Within HISS, tetragonal Fe3 Mn1 Ni12 (P4/mmm, #123) is found to have an electronic density of states near the Fermi level (within about 0.4 eV) of 0.134 states/eV per atom, a near-E_F spin polarization of 39.57 % and a largest local magnetic moment (spin contribution) of 3.987 Bohr magnetons.